Simulation summary

We ran PBE0 on Ca3SeO6 (R-3) and found that its elastic stiffness constant C44 is 53.63 GPa, its maximum zone-centre phonon frequency ω_max of the modelled cell is 762.3 cm⁻¹, its polycrystalline Poisson's ratio ν (Hill average) is 0.287, its speed of sound (longitudinal, polycrystalline) is 7.134 km s⁻¹, its isotropic aggregate VS is 3.897 km s⁻¹ and its elastic-constant Debye temperature TD is 563.1 K. When WSiO4 (I4_1md) is calculated with r²SCAN, the D_calc is 8.121 g/cm³, the average nearest-neighbor distance is 1.787 Å, the lattice parameter a is 6.110 Å, the c-axis length is 6.045 Å and the average distance from the Si site to its 6 nearest neighbors is 1.803 Å. When NbRb2SeCl5 (I4mm) is calculated with PBEsol, the elastic stiffness constant C13 is 9.54 GPa, the elastic stiffness constant C33 is 17.76 GPa, the elastic stiffness constant C44 is 7.59 GPa, the polycrystalline Poisson's ratio ν (Hill average) is 0.283, the speed of sound (longitudinal, polycrystalline) is 2.542 km s⁻¹ and the isotropic aggregate VS is 1.397 km s⁻¹. When 2H-silicon carbide (-3% uniaxial strain along [0001]) is calculated with Vashishta (force field), the strain energy is 8.159 meV per atom and the tension-positive uniaxial stress is -8.202 GPa. When Ba2NBr (R-3m) is calculated with PET-OMat-S+D3(BJ) (machine-learned potential), the ΔHf is -1.4 eV per atom. When NbTa4CN4 (P3m1) is calculated with HSE06, the computed VBM–CBM gap is 0.0 eV. We ran PET-OMat-S (machine-learned potential) on monoclinic copper germanium sulfide (+1.5% biaxial strain in the (001) plane) and found that its volume is 19 Å³ per atom. When MoCuZn (P4mm) is calculated with r²SCAN, the ρ(300 K) is 16 μΩ-cm. We ran PBEsol on the Mg-Ti-Pd compound MgTi2Pd3 (P4/mmm) (on the lattice of MgSc2Pd3) and found that its direction-averaged ρλ is 9.715 10⁻¹⁶ Ω m², its in-plane ρλ product is 9.636 10⁻¹⁶ Ω m² and its c-axis resistivity–mean free path product is 9.876 10⁻¹⁶ Ω m². When BaCaPBr (R3m) is calculated with PBEsol (remark: without LO-TO splitting), the top zone-centre optical mode is 243 cm⁻¹. We ran AM05 on CrRh5 (Cmmm) (remark: doubtful: it includes the strain energy of another functional's geometry) and found that its ΔHf is -0.1 eV per atom. When Si7C (Pmm2) (+1.2% uniaxial strain along [010]) is calculated with mBEEF, the volume is 17 Å³ per atom. When zirconium titanium selenide (ZrTi2Se6) (R-3) is calculated with rVV10, the volume is 24 Å³ per atom. When tungsten titanium molybdenum selenide (W2TiMoSe8) (Pmm2) is calculated with r2SCAN+rVV10, the D_calc is 7.549 g/cm³, the average nearest-neighbor distance is 2.530 Å, the lattice parameter a is 3.332 Å, the b-axis lattice constant is 12.97 Å, the c-axis length is 5.818 Å and the average distance from the Se site to its 3 nearest neighbors is 2.538 Å. We ran r²SCAN on the Hf-Al-Pb compound Hf8AlPb3 (P422) (remark: doubtful) and found that its formation energy referenced to the I4/mcm phases of Hf2Pb and Hf2Al is -32.18 meV per atom. We ran PBEsol on lanthanum hafnium niobium oxide (LaHfNbO6) (P-31c) (-0.5% biaxial strain in the (0001) plane) and found that its volume is 14 Å³ per atom.